{"formula": "GeO2 on (001) germanium", "case": "Ge atom (bonded to 4 Ge at 2.48 to 2.59 Å; 1.3 Å into the Ge from the interface) in a stack", "xc": "PBEsol ΔSCF on HSE06 geometries", "remark": "atoms' shifts narrowly missed their lab check; one small model of the interface", "EB − ⟨EB⟩ for Ge 2p (average taken inside the Ge layer) [eV]": 0.17, "initial-state Ge 2p CLS (vs. Ge interior average) [eV]": 0.15, "final-state (relaxation) component of the Ge 2p chemical shift referenced to the mean peak position inside the germanium [eV]": 0.02}